First-principles data

the gas-phase reaction Hf(N(CH3)2)4 → HfH(N(CH3)2)3 + CH3NCH2 was studied in optB88-vdW//PBE0-D3(BJ) (remark: the same calculation in ωB97M-V missed its lab check on main-group barriers; the saddle lies below the separated products), where its activation enthalpy of an individual reaction step at 298 K equals 161.2 kJ/mol. Within PBE0-D3(BJ), the gas-phase reaction SiMe3(iBu) → SiHMe3 + Me2C=CH2 (remark: not checked against measurements) is found to have a single-step barrier height in enthalpy at 298 K of 328.8 kJ/mol and an activation entropy ΔS‡ at T = 298 K and p = 1 bar for a single step of -9 J/(mol K). the bimolecular gas-phase addition step Si2H6 + MoO2F2 → MoO(SiH3O)(SiH3)F2 was studied in CCSD(T)//ωB97X-D3(BJ) (remark: not checked against measurements; its basis overbinds saddles with such heavy atoms, so the barrier is probably too low), where its enthalpy of the singlet transition state relative to the separated reactants at 298 K equals 115.8 kJ/mol. the gas-phase reaction GaEtCl2 → GaHCl2 + C2H4 was studied in CCSD(T)//PBE0-D3(BJ) (remark: the same calculation in ωB97M-V missed its lab check), where its single-step barrier height in enthalpy at 298 K equals 197.2 kJ/mol. Within PBE0-D3(BJ), the gas-phase reaction Ta(iBu)F4 → TaHF4 + Me2C=CH2 (remark: not checked against measurements; the saddle lies below the separated products) is found to have a single-step barrier height in enthalpy at 298 K of 116.3 kJ/mol and an activation entropy ΔS‡ at T = 298 K and p = 1 bar for a single step of -20 J/(mol K). Within ωB97M-V//PBE0-D3(BJ), the gas-phase reaction GaMe2(OiPr) + H2O → GaMe2(OH) + iPrOH (remark: not checked against measurements; the saddle lies below the separated products; the reactants first form a complex; the barrier from the reactants' complex may be much higher) is found to have a ΔH^‡ at 298 K for one step, referenced to isolated reactants of -38.0 kJ/mol, a single-step activation free energy from separated reactants at 298 K and 1 bar of 11 kJ/mol, a single-step activation free energy from separated reactants at 500 K and 1 bar of 44 kJ/mol and a single-step activation free energy from separated reactants at 700 K and 1 bar of 76 kJ/mol. the gas-phase reaction SiCl3OCH(CH2N(CH3)2)(CH3) → CH3N(CH3)CH2CHCH2 + SiCl3OH was studied in CCSD(T)//PBE0-D3(BJ) (remark: the same calculation in ωB97M-V missed its lab check on main-group barriers), where its activation enthalpy of an individual reaction step at 298 K equals 238.1 kJ/mol. the gas-phase reaction AlHBr2 → AlBr + HBr was studied in PBE0-D3(BJ) (remark: the same calculation in ωB97M-V missed its lab check on main-group barriers), where its activation enthalpy of an individual reaction step at 298 K equals 250.4 kJ/mol and its one-step entropy of activation (298 K, 1 bar) equals 11 J/(mol K). Within ωB97M-V//ωB97X-D3(BJ), CuCl + Si2H6 → Cu(SiH3) + SiH3Cl (silylation, gas phase) (remark: not checked against measurements) is found to have an enthalpy of the singlet transition state relative to the separated reactants at 298 K of -21.5 kJ/mol. the gas-phase reaction SiCl(CH3)3 + SiH3OH → Si(CH3)3(OSiH3) + HCl (second reactant: a molecular model of a lone silanol, in its smallest model; surface modeled: silica) was studied in ωB97M-V//ωB97X-D3(BJ) (remark: not checked against measurements), where its enthalpy of the singlet transition state relative to the separated reactants at 298 K equals 100.9 kJ/mol. the gas-phase reaction HfCp2Cl2 + HF → HfCpFCl2 + CpH was studied in PBE0-D3(BJ) (remark: not checked against measurements; the barrier from the reactants' complex may be much higher), where its ΔH^‡ at 298 K for one step, referenced to isolated reactants equals 80.2 kJ/mol and its entropy of activation at 298 K and 1 bar (elementary step, from separated reactants) equals -147 J/(mol K). Within r2SCAN+rVV10//PBE0-D3(BJ), the gas-phase reaction (CH3)2NNH2 → CH3NCH2 + NH3 (remark: the same calculation in ωB97M-V missed its lab check on main-group barriers) is found to have an activation enthalpy of an individual reaction step at 298 K of 283.6 kJ/mol. Within PBE0-D3(BJ)//ωB97X-D3(BJ), the gas-phase ligand exchange NbCl5 + SiH2I2 → NbCl4I + SiH2ClI (remark: not checked against measurements) is found to have an enthalpy of the singlet transition state relative to the separated reactants at 298 K of 57.1 kJ/mol. Within PBE0-D3(BJ)//ωB97X-D3(BJ), the gas-phase reaction WCl5 + cyclo[NHSiH2NHSiH2] → W(NHSiH2NHSiH2Cl)Cl4 (second reactant: a molecular model of a silazane ring of two Si; surface modeled: silicon nitride) (remark: not checked against measurements; a structure keeps a stray imaginary mode; strong spin-orbit coupling is left out) is found to have a H(TS) − H(separated reactants) at 298 K on the doublet (S = 1/2) surface of -68.9 kJ/mol. Within ωB97M-V//ωB97X-D3(BJ), the gas-phase reaction SiCl(CH3)3 + Si(OH)(OSiH3)3 → Si(CH3)3(OSi(OSiH3)3) + HCl (second reactant: a molecular model of a lone silanol; surface modeled: silica) (remark: not checked against measurements) is found to have an enthalpy of the singlet transition state relative to the separated reactants at 298 K of 95.9 kJ/mol. the gas-phase reaction SiCl(CH3)3 + Si(NH2)3 → Si(CH3)3 + SiCl(NH2)3 (second reactant: a molecular model of a K centre, which is a threefold Si with an unpaired electron; surface modeled: silicon nitride) was studied in PBE0-D3(BJ)//ωB97X-D3(BJ) (remark: not checked against measurements), where its H(TS) − H(separated reactants) at 298 K on the doublet (S = 1/2) surface equals 42.6 kJ/mol. the gas-phase reaction AlH2(Me-amd) → AlH + HMe-amd (HMe-amd: N,N'-dimethylacetamidine, Me-amd: N,N'-dimethylacetamidinate) was studied in optB88-vdW//PBE0-D3(BJ) (remark: the same calculation in ωB97M-V missed its lab check on main-group barriers; the saddle lies below the separated products; a bond opens before this saddle, over an unknown barrier), where its activation enthalpy of an individual reaction step at 298 K equals 237.8 kJ/mol. the gas-phase protolysis MoO2Cl2 + CH3CH(CH3)OH → MoO2(CH3CH(CH3)O)Cl + HCl was studied in CCSD(T)//ωB97X-D3(BJ) (remark: the same calculation in ωB97M-V missed its lab check on activation energies; its basis overbinds saddles with such heavy atoms, so the barrier is probably too low), where its enthalpy of the singlet transition state relative to the separated reactants at 298 K equals 15.3 kJ/mol. the vapor-phase oxidative addition (OA) step RhCl(PF3)2 + CH4 → RhH(CH3)Cl(PF3)2 was studied in ωB97M-V//ωB97X-D3(BJ) (remark: this method missed its lab check on activation energies; part of the path wasn't followed, so the barrier may be higher), where its enthalpy of the singlet transition state relative to the separated reactants at 298 K equals 53.3 kJ/mol. the gas-phase reaction Al(CH3CH(CH2)CH3)2(acac) → AlH(CH3CH(CH2)CH3)(acac) + CH3C(CH2)CH3 (acac: acetylacetonate) was studied in RPBE//PBE0-D3(BJ) (remark: the same calculation in ωB97M-V missed its lab check on main-group barriers), where its activation enthalpy of an individual reaction step at 298 K equals 181.2 kJ/mol. the gas-phase abstraction MoO2F2 + CH3 → MoO2F + CH3F was studied in PBE0-D3(BJ)//ωB97X-D3(BJ) (remark: the same calculation in ωB97M-V missed its lab check on activation energies), where its H(TS) − H(separated reactants) at 298 K on the doublet (S = 1/2) surface equals 91.2 kJ/mol. Within RPBE//PBE0-D3(BJ), the gas-phase reaction Al(CH3CH(CH3)O)(N(CH3)2)2 → AlH(N(CH3)2)2 + CH3C(CH3)O (remark: the same calculation in ωB97M-V missed its lab check on main-group barriers) is found to have an activation enthalpy of an individual reaction step at 298 K of 135.1 kJ/mol. the gas-phase reaction Si(CH3)3(N(C(CH3)(NCH3))(CH3)) → CH3NC(CH3)NCH2 + SiH(CH3)3 was studied in ωB97M-V//PBE0-D3(BJ) (remark: this method missed its lab check on main-group barriers), where its activation enthalpy of an individual reaction step at 298 K equals 305.1 kJ/mol. the gas-phase reaction HCl + Si(OSiH3)3 → H + SiCl(OSiH3)3 (second reactant: a molecular model of an E′ centre, which is a threefold Si with an unpaired electron; surface modeled: silica) was studied in PW6B95-D3(BJ)//ωB97X-D3(BJ) (remark: not checked against measurements), where its H(TS) − H(separated reactants) at 298 K on the doublet (S = 1/2) surface equals 28.2 kJ/mol. Within r2SCAN-D4//ωB97X-D3(BJ), the gas-phase abstraction TiF4 + H → TiF3 + HF (remark: the same calculation in ωB97M-V missed its lab check on activation energies) is found to have a H(TS) − H(separated reactants) at 298 K on the doublet (S = 1/2) surface of 59.9 kJ/mol. Within r2SCAN-D4//ωB97X-D3(BJ), the gas-phase silylation SiHCl3 + SiHCl3 → SiHCl2SiCl3 + HCl (remark: not checked against measurements) is found to have an enthalpy of the singlet transition state relative to the separated reactants at 298 K of 250.9 kJ/mol. Within PBE0-D3(BJ)//ωB97X-D3(BJ), the gas-phase protolysis MoH2Cp2 + HCl → MoHCp2Cl + H2 (remark: the same calculation in ωB97M-V missed its lab check on activation energies) is found to have an enthalpy of the singlet transition state relative to the separated reactants at 298 K of 103.4 kJ/mol. Within PBE0-D3(BJ)//ωB97X-D3(BJ) (ωB97X-V for some structures), the gas-phase oxidative addition Ru(PhEt) + HI → RuH(PhEt)I (PhEt: ethylbenzene) (remark: the same calculation in ωB97M-V missed its lab check on activation energies) is found to have a ΔH‡ (298 K, triplet path, vs. separated reactants) of -69.1 kJ/mol. the gas-phase reaction NiI2 + SiH4 → NiHI + SiH3I was studied in ωB97M-V//PBE0-D3(BJ) (remark: not checked against measurements; the saddle lies below the separated products; oxidative addition wasn't searched), where its ΔH^‡ at 298 K for one step, referenced to isolated reactants equals 68.8 kJ/mol, its single-step activation free energy from separated reactants at 298 K and 1 bar equals 102 kJ/mol, its single-step activation free energy from separated reactants at 500 K and 1 bar equals 125 kJ/mol and its single-step activation free energy from separated reactants at 700 K and 1 bar equals 147 kJ/mol. the gas-phase reaction AlMe2(OiPr) + NH3 → AlMe2(NH2) + iPrOH was studied in ωB97M-V//PBE0-D3(BJ) (remark: not checked against measurements; the saddle lies below the separated products; the reactants first form a complex; the barrier from the reactants' complex may be much higher), where its ΔH^‡ at 298 K for one step, referenced to isolated reactants equals -25.1 kJ/mol, its single-step activation free energy from separated reactants at 298 K and 1 bar equals 24 kJ/mol, its single-step activation free energy from separated reactants at 500 K and 1 bar equals 57 kJ/mol and its single-step activation free energy from separated reactants at 700 K and 1 bar equals 88 kJ/mol. the gas-phase protolysis SiH2Cl2 + CH3OH → SiHCl2OCH3 + H2 was studied in PBE0-D3(BJ)//ωB97X-D3(BJ) (remark: the same calculation in ωB97M-V missed its lab check on activation energies), where its enthalpy of the singlet transition state relative to the separated reactants at 298 K equals 101.0 kJ/mol. Within r2SCAN-D4//ωB97X-D3(BJ), the gas-phase protolysis BBr3 + CH3OH → BBr2OCH3 + HBr (remark: the same calculation in ωB97M-V missed its lab check on activation energies) is found to have an enthalpy of the singlet transition state relative to the separated reactants at 298 K of -4.7 kJ/mol.